Computed values

formula; symmetry; method; theoretical smallest direct gap [eV]
GePH₂; C2, #5; HSE06; 3.70